Simulation summary

Hf2MoPd (space group Fm-3m), (110) surface plane, 6.9 Å film by HSE06 hybrid DFT (remark: doubtful: it includes the strain energy of another functional's geometry) → surface energy 2.25 J/m2
Pt4Ni5 (space group I4/mmm), (100) surface plane, 15.6 Å film by r2SCAN meta-GGA → surface energy 2.23 J/m2
BaPd4Ge4 (space group I4/m), (001) surface plane, 7.2 Å film by GGA-PBEsol → surface energy 0.83 J/m2
Ni2CuIn (space group I-4m2), (100) surface plane, 3.7 Å film by GGA-PBEsol → surface energy 1.57 J/m2
HfAsP (space group P4/nmm), (100) surface plane, 7.2 Å film by r2SCAN+SOC (remark: doubtful: it includes the strain energy of another functional's geometry) → surface energy 1.48 J/m2
ZrTi2C3 (space group I4/mmm), (110) surface plane, 8.9 Å film by BEEF-vdW (remark: doubtful: it includes the strain energy of another functional's geometry) → surface energy 1.56 J/m2
Pt4PdNi5 (space group P4/mmm), (110) surface plane, 7.6 Å film by r2SCAN meta-GGA → surface energy 2.19 J/m2
LuPb2 (space group I4/mmm), (100) surface, 9.6 Å film by HSE06 hybrid DFT (remark: doubtful: it includes the strain energy of another functional's geometry) → surface energy 0.76 J/m2
Ti3Co2 (space group P4/mmm), (110) surface plane, 6.2 Å film by GGA-PBEsol → surface energy 2.02 J/m2
MgCd2S2Te (space group P3m1), (11-20) surface plane, 10.6 Å film by GGA-PBEsol → surface energy 0.32 J/m2
Cd2In2O5 (space group R3m), (11-20) surface plane, 7.1 Å film by MACE-MPA-0 (machine-learned potential) → surface energy 0.73 J/m2
SrScCuSSe2 (space group Cmcm), (110) surface, 7.5 Å film by GGA-PBEsol → surface energy 0.68 J/m2